Simulation summary

With DFT-HSE06, we obtain for Au2AlBS4 (I-4) a calculated bandgap of 2.07 eV.